HSE run on monoclinic Cd2MgTe3(010) surface (space group Cc, No. 9), 6.9-Å-thick slab finished: surface energy = 0.31 J/m^2